Computed values

According to r2SCAN meta-GGA, K3BAs2 (space group C2/c) has a bulk modulus of 19 GPa.